1. low-density non-crystalline InGaZnO₄ (mass density 4.75 g/cm³), O atom (bonded to 2 Ga and 1 Zn; 2.81 Å from the defect) at an O vacancy holding one H (charge -1; as H on metal; the missing O was bonded to 1 Ga and 2 Zn; nearest metals Ga at 1.8 Å, Zn at 2.3 Å, Zn at 2.7 Å, In at 3.1 Å and Ga at 3.8 Å): LAK on r2SCAN geometries (remark: such values missed their lab check; a learned potential made the glass; metals trap two of the electrons, and in HSE06 such forms are almost never as stable as charge +1) C_Q(¹⁷O) 5.04 MHz
2. interstitial H near the interface of amorphous HfO2 on amorphous In3GaZn2O8, 0.6 Å into the amorphous HfO2 from interface 1, bonded to 1 O at charge +1, bonded to 2 Hf + 1 Zn at charge -1: r2SCAN (remark: one site in one model; shallow levels aren't counted) stable charge state q for any EF in the a-In₃GaZn₂O₈ gap 1 e
3. (101)-oriented α-cristobalite SiO₂ with a single-silanol surface concentration of 4.9 × 10¹⁴ cm⁻², intact adsorbed Hf(OMe)4, adsorption density 0.61 nm⁻²: r2SCAN on r2SCAN+rVV10 geometries vacuum-level shift upon adsorption (vs. the adsorbate-free surface) -0.23 eV
4. decomposition step of surface-bound cyclic C(CHCH)CCCHCHCH to cyclic C(CHC)CCCHCHCH plus adsorbed H on Mo(321): harmonic transition-state theory on RPBE//rev-vdW-DF2 log10 of the forward rate constant in s⁻¹ at 200 °C 9.5, log10 of the forward rate constant in s⁻¹ at 300 °C 10.2, log10 of the forward rate constant in s⁻¹ at 400 °C 10.7, log10(k_rev/s⁻¹) at 300 °C, per site at unit coverages 4.7
5. amorphous Al₂O₃ surface with an OH density of 7.2 nm⁻², reaction [C5H7O2]* + Mo(MeCp)(CO)2(NO) → [C5H7O2]Mo(MeCp)(CO)(NO)* + CO (Mo(MeCp)(CO)2(NO) = dicarbonyl(methylcyclopentadienyl)(nitrosyl)molybdenum) at a full inhibitor layer of acetylacetone (enol) (bound by Hacac + OH* → C5H7O2* + H2O; 3.6 per nm²), 1.11 nm² supercell, gas pressure 10 Pa: transition-state theory on r2SCAN+rVV10 (remark: not checked against measurements; an unconfirmed saddle; one patch of a glass that a learned potential made; the slab has a lower form; with estimated vibrations) Arrhenius activation energy Ea with the adsorbed state as initial state, T = 250 °C 1.69 eV, log₁₀ of the Arrhenius prefactor for the surface reaction starting from the adsorbed state, in s⁻¹, at 250 °C 11.3, log k (base 10, k in s⁻¹) for the surface reaction from the adsorbed state at 250 °C -4.9, log10 kr (reverse reaction, kr in s⁻¹) at 250 °C 8.3, log10 of the probability of reaction per gas-surface collision at 250 °C -17.8
6. interstitial molecular H₂ in amorphous indium zinc oxide (In:Zn = 2:1), averaged over void-adjacent sites: r2SCAN + transition-state theory (remark: a learned potential made the glass; not checked against measurements; only 4 of 8 sites gave a value) log₁₀(k/s⁻¹) of the lowest-barrier H₂ migration hop at 100 °C, q = 0 0.0, log₁₀(k/s⁻¹) of the lowest-barrier H₂ migration hop at 250 °C, q = 0 3.5, log₁₀(k/s⁻¹) of the lowest-barrier H₂ migration hop at 400 °C, q = 0 5.4
7. the reaction CH3C(C)C(CH2)CH3* → CH3C(C)C(CH)CH3* + H* on Ru/Si-terminated CsCl-type RuSi(110): harmonic transition-state theory on r2SCAN+rVV10//rev-vdW-DF2 (remark: the same calculation in rev-vdW-DF2 missed its lab check on barriers) log10 of the forward rate constant in s⁻¹ at 200 °C 7.0, log10 of the forward rate constant in s⁻¹ at 300 °C 8.1, log10 of the forward rate constant in s⁻¹ at 400 °C 8.9, log10(k_rev/s⁻¹) at 300 °C, per site at unit coverages 8.3
8. the gas-phase dissociation SnH3(NH2)⁻ → SnH3 + NH2⁻: ωB97M-V//ωB97X-D3(BJ) (remark: not checked against measurements; the ion is at best metastable) dissociation energy at 0 K 2.12 eV